Calculated properties

At the WC level, VO (F-43m) (remark: not the ground state; doubtful: it includes the strain energy of another functional's geometry) shows an energy relative to the R-3m structure of 119.0 meV/atom.